HSE06 on r2SCAN geometries gives an O atom (bonded to 2 In and 1 Zn; 3.65 Å from the defect) at an O vacancy holding one H (charge +1; as H on metal; the missing O was bonded to 2 In and 1 Zn; nearest metals Zn at 2.1 Å, In at 2.1 Å, In at 2.1 Å, Ga at 3.0 Å and Zn at 3.5 Å) in InGaZnO$_4$ (amorphous, quench rate = 3 K/ps) (remark: such values missed their lab check; a learned potential made the glass; the sign means little, as η is near 1) a quadrupole coupling C_Q of ¹⁷O of -5.26 MHz.